Within LDA, rock-salt SrS (Fm-3m) (at 1.5 GPa) is found to have a conduction-band effective mass of 0.40 m_0.

Within PBEsol, Ba1 O6 Pb1 Ti2 (Pmm2) (-1% [001] uniaxial strain) (remark: doubtful) is found to have a conduction-band effective mass of 0.67 m_0.

PZO (PbZrO3) (P4mm) was studied in r²SCAN, where its conduction-band effective mass equals 0.34 m_0.

hafnium germanate (HfGeO4) (P2_1/c) was studied in PBE, where its conduction-band effective mass equals 0.41 m_0.

Al1 As1 Bi1 Ga1 (I2_12_12_1) was studied in r²SCAN (remark: doubtful: the gap is so narrow that the bands may be inverted), where its conduction-band effective mass equals 0.02 m_0.

trigonal selenium (P3_121) was studied in GLLB-SC, where its conduction-band effective mass equals 0.23 m_0.

Ga5 N8 Sc3 (P3m1) was studied in PBE, where its conduction-band effective mass equals 0.21 m_0.

Within PBE, LuScTa2Se8 (Cm) is found to have a conduction-band effective mass of 0.51 m_0.